Computed values

CrCl<sub>2</sub> (No. 14) by r²SCAN+U => splitting between the top valence band and the next same-spin band 0.08 eV